DFT results

We ran PBE on orthorhombic titanium tantalum oxide TiTaO4 in Cmmm (non-spin-polarized) and found that its enthalpy of formation is -2.84 eV/atom.

When tetragonal Pd-Cu-Zn compound Pd2CuZn in P4/mmm (non-spin-polarized) is calculated with r2SCAN, the enthalpy of formation is -0.41 eV/atom.

When rhombohedral ordered Ga0.5Al0.5P in R3m is calculated with r2SCANh, the enthalpy of formation is -0.65 eV/atom.

When cubic Mn-Pd-Sn compound MnPdSn in F-43m is calculated with r2SCAN+rVV10, the enthalpy of formation is -0.36 eV/atom.

When SrAlPbH in R-3m is calculated with r2SCANh, the enthalpy of formation is -0.44 eV/atom.

We ran r2SCAN on Gd2MnFeC4 in Amm2 and found that its enthalpy of formation is -0.28 eV/atom.

We ran r2SCAN on tetragonal Ba-In compound BaIn4 in I4/mmm and found that its enthalpy of formation is -0.51 eV/atom.

We ran r2SCAN on hexagonal lithium ytterbium bismuth antimonide Li3Yb3BiSb2 in P-62m and found that its enthalpy of formation is -1.01 eV/atom.

We ran r2SCAN+U on monoclinic cobalt aluminum oxide CoAlO3 in C2/m and found that its enthalpy of formation is -2.22 eV/atom.

When Sr2CdWO6 in P21/c is calculated with r2SCAN, the enthalpy of formation is -2.63 eV/atom.

When tetragonal strontium ruthenium boride SrRu2B2 in I4/mmm is calculated with PBE, the enthalpy of formation is -0.33 eV/atom.

We ran r2SCAN on Ni4SiAs in Pmn21 and found that its enthalpy of formation is -0.35 eV/atom.

When Sr2CeO4 in Pbam is calculated with r2SCAN+U, the enthalpy of formation is -3.40 eV/atom.

When RbPF6 in Pnnm is calculated with PBE, the enthalpy of formation is -2.78 eV/atom.

When cubic MoSBr in F-43m is calculated with optB86b-vdW, the enthalpy of formation is -0.83 eV/atom.

We ran r2SCAN+U on rhombohedral cobalt iron technetium oxide CoFe2TcO6 in R3 and found that its enthalpy of formation is -1.63 eV/atom.

When orthorhombic Cu3AsSe4 in Pmn21 is calculated with r2SCAN, the enthalpy of formation is -0.19 eV/atom. Measurements on Cu3AsSe4 (I-42m) find a formation enthalpy of -157.2 kJ/mol (298 K, EMF).

We ran r2SCAN on tetragonal nickel tin selenide Ni6SnSe2 in I4mm and found that its enthalpy of formation is -0.20 eV/atom.

When cubic BiNa3 is calculated with r2SCAN+rVV10, the enthalpy of formation is -0.49 eV/atom. In the lab, BiNa3 (hexagonal, P63/mmc) shows a formation enthalpy of -45.5 kcal/mol (298 K).

When tetragonal Ni3La4O10 is calculated with r2SCAN, the enthalpy of formation is -2.68 eV/atom.

We ran PBE on rhombohedral potassium vanadium fluoride KVF6 in R-3m and found that its enthalpy of formation is -2.87 eV/atom.

When orthorhombic RbNiSe2H in Cmce is calculated with r2SCAN+rVV10, the enthalpy of formation is -0.56 eV/atom.

When BiTaSe3 in Pma2 is calculated with PBE, the enthalpy of formation is -0.56 eV/atom.

When Li2TaSbO6 in Pnn2 is calculated with r2SCAN, the enthalpy of formation is -2.36 eV/atom.

We ran HSE06 on orthorhombic lithium gold oxide LiAuO2 in Pmna and found that its enthalpy of formation is -0.85 eV/atom.

We ran HSEsol on hexagonal francium cesium cadmium arsenide FrCs2Cd3As3 in P-62m and found that its enthalpy of formation is -0.44 eV/atom.

We ran r2SCAN on orthorhombic cerium palladium silicide Ce3Pd4Si4 in Immm and found that its enthalpy of formation is -0.95 eV/atom.

We ran r2SCAN+D4 on tetragonal PTeO4F in P4/n and found that its enthalpy of formation is -1.96 eV/atom.

We ran r2SCAN on cotunnite (PbCl2) in Pnma and found that its enthalpy of formation is -1.40 eV/atom. In the lab, it shows a formation enthalpy of -359.4 kJ/mol (298 K).

When rhombohedral thallium iron oxide TlFeO2 in R3 is calculated with r2SCAN+U, the enthalpy of formation is -1.29 eV/atom.

We ran r2SCAN on EuTiNb2N4 in P-3m1 and found that its enthalpy of formation is -1.47 eV/atom.

We ran r2SCAN+U on tetragonal sodium tungsten oxide Na3W4O13 in I4/mmm and found that its enthalpy of formation is -2.20 eV/atom.